{"formula": "Zn(iPr-amd)(C2H5) adsorbed on Co(0001)", "case": "iPr-amd: N,N'-diisopropylacetamidinate", "xc": "r2SCAN+rVV10//rev-vdW-DF2", "remark": "the same calculation in rev-vdW-DF2 missed its lab check", "adsorption energy (negative if bound) [eV]": -2.64, "formation energy (against Zn(s), CH4(g), NH3(g) and H2(g)) [eV]": 7.27}
{"formula": "F on O's site in amorphous InGaZnO4", "case": "charge +1, as a fluoride ion, with F bonded to Zn at 2.01 Å, In at 2.28 Å, In at 2.31 Å, In at 2.58 Å", "xc": "r²SCAN", "remark": "a learned potential made the glass", "highest harmonic wavenumber of the defect's atoms, with the host held [cm-1]": 390, "Bader charge of that F [e]": -0.81}
{"formula": "reaction 2 MoOF4(g) + 2 NH3(g) → Mo(s) + MoO2F2(g) + N2(g) + 6 HF(g)", "xc": "RPBE//rev-vdW-DF2", "remark": "this method missed its lab check, putting depositions too far uphill", "electronic reaction energy [eV]": 3.42, "reaction free energy with each gas at 1 bar (200 °C) [eV]": 0.55, "reaction free energy with each gas at 1 bar (300 °C) [eV]": 0.00, "reaction free energy with each gas at 1 bar (400 °C) [eV]": -0.55}
{"formula": "the gas-phase dissociative electron attachment e⁻ + CF3CH2I → CF3CHI⁻ + H", "case": "parent molecule: 1,1,1-trifluoro-2-iodoethane", "xc": "r2SCAN-D4//ωB97X-D3(BJ)", "remark": "not checked against measurements", "thermochemical threshold energy at 0 K [eV]": 2.15}
{"formula": "free-standing (101) slab of polar orthorhombic (Pca21) HfO2 with 8 cation layers", "case": "polar axis c, with 1 × (3 O replaced by 2 N) on each face per 36 Å² cell, faces named by its polarization as cut", "xc": "r2SCAN+rVV10", "remark": "not checked against measurements; the film left that phase as it relaxed, and what it became depends on the search", "mean bond length of O bound to 3 cations (at the polarization's positive face) [Å]": 2.13, "mean Bader charge of O bound to 3 cations (at the polarization's positive face) [e]": -1.33}
{"formula": "CsCl-type NiAl(110) roughened by a compact island of about half a monolayer of its own atoms", "case": "93 Å² surface cell", "xc": "r²SCAN", "remark": "not checked against measurements", "fraction of reflected electrons that keep their in-plane wavevector": 0.29, "fraction of electrons reflected into another band": 0.15}
{"formula": "MoSi2", "sg": "I4/mmm", "case": "Li on Mo's site", "xc": "optB86b-vdW on r2SCAN geometries", "remark": "not checked against measurements; may not be converged with the cell's size", "solution energy (against bulk Li and bulk Mo) [eV]": 2.56}
{"formula": "Si", "case": "Ga_Si-C_i associate, net spin 1 μB at charge 0 and 0 μB at charge -1, in a metastable form at charge 0", "xc": "HSE", "remark": "such values missed their lab check", "relaxation energy (charge 0, from the geometry of charge -1) [eV]": 0.11, "Huang Rhys factor (charge 0, from the geometry of charge -1)": 3.7, "effective phonon energy (charge 0, along the 0/-1 configuration coordinate) [meV]": 28, "relaxation energy (charge -1, from the geometry of charge 0) [eV]": 0.11, "Huang Rhys factor (charge -1, from the geometry of charge 0)": 3.7, "effective phonon energy (charge -1, along the 0/-1 configuration coordinate) [meV]": 29}
{"formula": "H/Ru(0001) (θ = 1 ML, fcc hollows)", "case": "reaction BuSH → SBu* + H* (by S-H scission; BuSH = butanethiol), 1.01 nm² cell", "xc": "rev-vdW-DF2//r2SCAN+rVV10", "remark": "r2SCAN+rVV10 missed its lab check on barriers", "activation barrier (from the adsorbed state) [eV]": 0.92, "transition-state energy (relative to the separated reactants) [eV]": 0.36}
{"formula": "SiO2 on strained Si0.75Ge0.25(110), lattice-matched in-plane to Si", "case": "Si dangling bond (backed by three Si, a centre of the Pb family) near the interface, 0.9 Å into the Si0.75Ge0.25 from interface 1, total charge 0, reaction: Si• + H2 → Si-H + H", "xc": "r2SCAN+rVV10", "remark": "one path at one site in one model; the released atom ends up bonded, not free; the reactants have a lower arrangement; the same calculation in HSE06 missed its lab check", "energy of the initial state relative to the neutral dangling bond alone and H2 in the gas [eV]": 0.14}
{"formula": "hydroxylated MgO(111) (bridging OH coverage 13.1 nm⁻²)", "case": "reaction O-Mg(C5H5)* + H2O → O-Mg(OH)* + CpH (co-reactant's ligand exchange; following O-H* + MgCp2 → O-Mg(C5H5)* + CpH; the grafted Mg is bonded to one O and two OH of the surface), 0.91 nm² cell", "xc": "rev-vdW-DF2//r2SCAN+rVV10", "remark": "r2SCAN+rVV10 missed its lab check on barriers; a lower path may exist", "activation barrier (from the adsorbed state) [eV]": 0.91, "transition-state energy (relative to the separated reactants) [eV]": 0.20, "reverse barrier (from the adsorbed products) [eV]": 0.24, "overall barrier (largest rise from any state to a later one, desorption included) [eV]": 0.92}
{"formula": "monoclinic (P21/c) HfO2 with Al on 12.5% of the cation sites and compensating vacancies on 3.12% of the O sites", "case": "clamped to the polar phase's (111) plane at 0% biaxial strain, in its own lowest orientation, one quasi-random Hf28Al4O62 cell", "xc": "GGA-PBEsol", "remark": "not checked against measurements", "mean static permittivity (at fixed strain)": 21.9, "static permittivity normal to the film (at fixed strain, with its long axis at about 55° to the film's normal, its twofold axis at about 55° to the film's normal and the normal within its acute angle)": 18.7, "mean optical permittivity": 4.71, "lowest principal static permittivity (at fixed strain)": 15.6, "middle principal static permittivity (at fixed strain)": 20.3, "highest principal static permittivity (at fixed strain)": 29.9}
{"formula": "beta-Si3N4", "case": "As_N center, charge -1, spin 1/2, on the N site with 3 Si at a mean 1.74 Å, about C1 symmetry, nucleus: Si with 4 N at 1.73 to 1.76 Å, 3.17 Å from the atom with the most spin", "xc": "DD-PBE0 on HSE06 geometries", "remark": "this charge is never the stable one; the isotropic part lacks core polarization", "isotropic ²⁹Si hyperfine coupling a [MHz]": -81.2, "axial ²⁹Si hyperfine coupling b (A∥ = a + 2b) [MHz]": -3.65}
{"formula": "interstitial N at the Σ7 (321)[-111] symmetric tilt grain boundary in CsCl-type RuAl", "case": "most stable interstitial site, one solute atom per 1.00 nm²", "xc": "r²SCAN", "remark": "not checked against measurements", "segregation energy from an interstitial site in bulk RuAl (negative if bound) [eV]": -0.70}
{"formula": "ZrHfO4", "sg": "Pc", "case": "Co_Hf center, an ordered alloy, in its lowest form at each charge", "xc": "HSE", "remark": "the supercell may bias an open shell's anisotropy; not checked against measurements", "slope of the formation energy with tensile biaxial strain in the (001) plane (charge -2, Fermi level at the valence band top) [meV/%]": -25, "slope of the formation energy with tensile strain under uniaxial stress along [100] (charge -2, Fermi level at the valence band top) [meV/%]": 32}
{"formula": "free-standing (001) slab of polar orthorhombic (Pca21) ZrO2 with 4 cation layers", "case": "polar axis c, bare, faces named by its polarization as cut", "xc": "one-shot HSE06 on r2SCAN+rVV10 orbitals and geometries", "remark": "not checked against measurements", "energy of the crystal that it was cut from relative to the bulk monoclinic (P21/c) phase [meV per cation]": 62.4}